Computed values

1. Si(100)-(2×1), with one NH2 and one H on each dimer, and every NH2 on the same side of the row, etch step (*Si)2(*SiH)Si(NH2) + HF(g) + HF(g) → (*Si)2(*SiH)SiF + HF(g) + NH3(g) (HF replacing NH2, with a second HF as the proton's relay), 1.18 nm² cell: r2SCAN+rVV10 (remark: the saddle covers only a later part of the step) Si-F distance at the transition state (a bond that the reaction forms) 1.67 Å, F-H distance at the transition state (a bond that the reaction forms) 0.94 Å, N-H distance at the transition state (a bond that the reaction forms) 1.02 Å, F-H distance at the transition state (a bond that the reaction breaks, shorter of two) 1.59 Å, F-H distance at the transition state (a bond that the reaction breaks, longer of two) 2.40 Å, scissile Si–N bond length in the transition structure 2.60 Å
2. amorphous SiO2 slab carrying 4.1 F atoms per nm² of surface, etch step (*O)2SiF2 + CH3F(g) → (*O)SiF3 + *OCH3 (CH3F breaking the Si-O back bond), at the Si atom initially bonded to two F (1.56, 1.58 Å) and two O (1.60, 1.61 Å), 1.61 Å bond cleaved, 1.45 nm² surface cell: r2SCAN+rVV10 (remark: one patch of a glass that a learned potential made; one site of one small amorphous model; the surface is metastable, as it has a lower form) Si-F distance at the transition state (a bond that the reaction forms) 1.76 Å, O-C distance at the transition state (a bond that the reaction forms) 2.21 Å, scissile F–C bond length in the transition structure 2.05 Å, scissile Si–O bond length in the transition structure 1.71 Å, ν_imag(TS) (lower bound) 446 cm-1
3. Si0.5Ge0.5(100)-(2×1), with one H on each dimer atom, etch step (*Ge)(*GeH)(*Si)SiF + HF(g) → (*Ge)(*GeH)SiF2 + *SiH (HF breaking the Si-Si back bond), at the Si that starts bonded to F at 1.61, Si at 2.36, Ge at 2.40 and Ge at 2.46 Å, whose 2.36 Å bond breaks, 1.22 nm² cell: r2SCAN+rVV10 (remark: one random arrangement of the alloy) Si-F distance at the transition state (a bond that the reaction forms) 1.96 Å, Si-H distance at the transition state (a bond that the reaction forms) 1.73 Å, scissile F–H bond length in the transition structure 1.24 Å, TS bond distance of the Si–Si bond cleaved in the reaction 2.68 Å, ν_imag(TS) (lower bound) 914 cm-1